crystal, symmetry, case, functional, remark, quadrupole coupling eQVzz/h of ¹¹⁵In [MHz], net spin on the atom (in its Voronoi cell) [electrons]
bixbyite In₂O₃, "Ia-3, cubic", "Te_O, charge +1, spin 1/2, about C1 symmetry, nucleus: In with 5 O at 2.08 to 2.28 Å and 1 Te at 3.06 Å, 3.06 Å from the atom with the most spin", r²SCAN on HSE06 geometries, this charge is never the stable one, 166, 0.082